First-principles data

Q: What does rev-vdW-DF2 give for hexagonal boron nitride (-1.2% uniaxial strain along [1-100])?
A: The electron effective mass is 0.52 electron masses.

Task: estimate the DFT-PBEsol result for Sr3SiH2 (space group Cmcm) (remark: doubtful: the gap is so narrow that the bands may be inverted).
Answer: electron effective mass 0.15 electron masses

Q: What does WC give for CsAu (space group Pm-3m) (at 2 GPa)?
A: The electron effective mass is 0.18 electron masses.

Task: estimate the DFT-r2SCAN result for LuSrF5 (space group Immm).
Answer: electron effective mass 0.61 electron masses

Q: What does DFT-PBEsol give for strontium orthostannate (space group P42/ncm) (+3.6% biaxial strain in the (001) plane, other dimensions held)?
A: The electron effective mass is 0.39 electron masses.

Q: What does TASK give for post-perovskite PtCaO3 (+2.25% shear strain between [100] and [010])?
A: The electron effective mass is 1.19 electron masses.

Task: estimate the TASK result for tin dioxide (space group P6222).
Answer: electron effective mass 0.39 electron masses
In the lab, SnO2 (P42/mnm) shows an electron mass of 0.3 m_e (density-of-states).

Task: estimate the r2SCAN+D3(BJ) result for C4H8N2O2Se (space group P-1) (at 4.5 GPa) (remark: doubtful: the cell isn't fully relaxed).
Answer: electron effective mass 3.44 electron masses

Task: estimate the DFT-r2SCAN result for WO3 (space group Pbcn) (+1.2% uniaxial strain along [001]) (remark: doubtful).
Answer: electron effective mass 0.43 electron masses
Experimentally, unstrained WO3 (P21/c) has an electron mass of 0.9 m_e (298 K, approximate value).

Q: What does DFT-r2SCAN give for Mg6S3SeTe2 (space group Cm)?
A: The electron effective mass is 0.26 electron masses.

Q: What does DFT-r2SCAN give for CsAlS2 (space group C2/c) (-1.5% uniaxial strain along [010])?
A: The electron effective mass is 0.34 electron masses.

Task: estimate the DFT-PBEsol result for Ca3Mg2Cu2P4 (space group P-3m1) (remark: doubtful: the gap is so narrow that the bands may be inverted).
Answer: electron effective mass 0.46 electron masses